Calculated properties

DFT-r2SCAN run on EuAu2Hg(010) [Cmcm] finished: E_surf = 0.6 J m⁻²
r2SCAN+rVV10 run on AgGa5Te8(001) [P-42m] finished: E_surf = 0.3 J m⁻²
DFT-r2SCAN run on AgNiPd2O6 [Cmmm], (120) surface finished: E_surf = 1.5 J m⁻²
r2SCAN+rVV10 run on TiMoRe2 [Fm-3m], (211) surface finished: E_surf = 3.8 J m⁻²
DFT-r2SCAN run on Cu4Al(111) [P2_13] finished: E_surf = 1.7 J m⁻²
r2SCAN+rVV10 run on Bi3OTe3 [P63/m], (11-21) surface (remark: perhaps lowered by a distortion) finished: E_surf = 0.3 J m⁻²
DFT-r2SCAN run on Ta3B2 [P4/mbm], (211) surface finished: E_surf = 3.4 J m⁻²
DFT-r2SCAN run on Zr9O2N4(11-22) [P-3c1] finished: E_surf = 2.1 J m⁻²